At the DFT (LDA) level, a perovskite BaTiO3 supercell of 8 formula units with 1 Ti replaced by Mg and 1 O removed (lowest arrangement found, stress-free, space group Cm, pseudocubic axes a ≤ b ≤ c, single domain at 0 K and fixed strain) (remark: the same calculation in r2SCAN+rVV10 missed its lab check; seems to include a switch that may be irreversible; the cell is polar, so this may be a frozen ferroelectric's response) shows a b-axis relative permittivity between −1 and +1 MV/cm of 156, an induced dipole moment per unit volume along b at 1 MV/cm (dielectrically stiffer sense) of 7.83 μC/cm², an energy storage density at 1 MV/cm along b, in the stiffer direction of 3.19 J/cm³, a field-induced polarization at 1 MV/cm along b in the softer sense of 19.67 μC/cm² and a Wst (1 MV/cm, E ∥ b, softer sense) of 3.04 J/cm³.
At the DFT (LDA) level, La-substituted rutile TiO2 with interstitial lithium (8-f.u. supercell, 2 La_Ti, 2 Li_i) (lowest arrangement found, stress-free, space group P1, the ideal rutile cell's axes a ≤ b, single domain at 0 K and fixed strain) (remark: the same calculation in r2SCAN+rVV10 missed its lab check; the rutile cell is partly reconstructed; another form of the cell is lower in this method; undoped rutile TiO2 comes out much too soft) shows a relative permittivity εr in the a direction from the D–E chord between ±1 MV/cm of 21.4, a change in a-axis polarization from 0 to 1 MV/cm of 1.81 μC/cm² and an a-axis stored energy density U at 1 MV/cm of 0.90 J/cm³.
According to r2SCAN+rVV10 with PBEsol's Born charges and ε∞, rutile-type TiO2 with 2 Y and 1 W substituted on the Ti sublattice per 16-formula-unit cell (lowest arrangement found, stress-free, space group P1, the ideal rutile cell's axes a ≤ b, single domain at 0 K and fixed strain) (remark: this method missed its lab check; the rutile cell can't hold a distortion that may lower it; the cell is polar, so this may be a frozen ferroelectric's response; undoped rutile TiO2 comes out much too soft) has a b-axis relative permittivity between −1 and +1 MV/cm of 165, an induced dipole moment per unit volume along b at 1 MV/cm (dielectrically stiffer sense) of 11.15 μC/cm², an energy storage density at 1 MV/cm along b, in the stiffer direction of 5.55 J/cm³, a field-induced polarization at 1 MV/cm along b in the softer sense of 17.82 μC/cm² and a Wst (1 MV/cm, E ∥ b, softer sense) of 9.95 J/cm³.
According to DFT-PBEsol, a perovskite SrTiO3 supercell of 8 formula units with 1 Ti replaced by In and another 1 by Nb (lowest arrangement found, stress-free, space group P1, pseudocubic axes a ≤ b ≤ c, single domain at 0 K and fixed strain) (remark: the same calculation in r2SCAN+rVV10 missed its lab check; seems to include a switch that may be irreversible; the cell is polar, so this may be a frozen ferroelectric's response; omits the quantum motion that keeps real SrTiO3 non-polar) has a relative permittivity εr in the a direction from the D–E chord between ±1 MV/cm of 208, an a-axis polarisation induced by a field of 1 MV/cm in the less polarisable sense of 7.81 μC/cm², a Wst (1 MV/cm, E ∥ a, stiffer sense) of 3.39 J/cm³, an induced polarization along the a axis at 1 MV/cm for the softer field polarity of 28.77 μC/cm² and a capacitive energy density at an a-axis electric field of 1 MV/cm with the softer polarity of 3.28 J/cm³.
According to DFT-PBEsol, a (100) superlattice of anatase TiO2 and SiO2 (2 and 2 cation planes in turn, stress-free, space group P2/m, the ideal anatase cell's axes, single domain at 0 K and fixed strain) (remark: the same calculation in r2SCAN+rVV10 missed its lab check) has an out-of-plane εr between E = ±1 MV/cm of 12.2, a field-induced out-of-plane polarization at 1 MV/cm of 0.99 μC/cm² and an energy storage density (ESD) for a cross-plane field of 1 MV/cm of 0.49 J/cm³.
At the DFT (LDA) level, a superlattice of alternating (111) layers of perovskite SrZrO3 and BaZrO3 (2 and 2 cation planes in turn, stress-free, space group P-1, pseudocubic axes a ≤ b ≤ c, single domain at 0 K and fixed strain) (remark: not checked against measurements) shows an out-of-plane εr between E = ±1 MV/cm of 47.6, a field-induced out-of-plane polarization at 1 MV/cm of 4.12 μC/cm² and an energy storage density (ESD) for a cross-plane field of 1 MV/cm of 2.07 J/cm³.
According to DFT (LDA), a perovskite BaTiO3 supercell of 8 formula units with 2 Ba replaced by Na and 1 O removed (lowest arrangement found, stress-free, space group Pm, pseudocubic axes a ≤ b ≤ c, single domain at 0 K and fixed strain) (remark: the same calculation in r2SCAN+rVV10 missed its lab check; the cell is polar, so this may be a frozen ferroelectric's response) has a relative permittivity εr in the a direction from the D–E chord between ±1 MV/cm of 166, a change in a-axis polarization from 0 to 1 MV/cm of 14.60 μC/cm² and an a-axis stored energy density U at 1 MV/cm of 5.38 J/cm³.
According to DFT (LDA), rutile-type TiO2 with 1 Ga and 1 P substituted on the Ti sublattice per 16-formula-unit cell (lowest arrangement found, stress-free, space group P1, the ideal rutile cell's axes a ≤ b, single domain at 0 K and fixed strain) (remark: the same calculation in r2SCAN+rVV10 missed its lab check; the rutile cell can't hold a distortion that may lower it; the cell is polar, so this may be a frozen ferroelectric's response; undoped rutile TiO2 comes out much too soft) has an effective dielectric constant along the c axis over a ±1 MV/cm field range of 135, a ΔPc at 1 MV/cm (E ∥ c, stiffer sense) of 11.72 μC/cm², a stored energy density at 1 MV/cm along c (stiffer field polarity) of 5.42 J/cm³, a change in c-axis polarization on applying 1 MV/cm along c with the softer polarity of 12.02 μC/cm² and a stored energy density at 1 MV/cm along c (softer field polarity) of 5.66 J/cm³.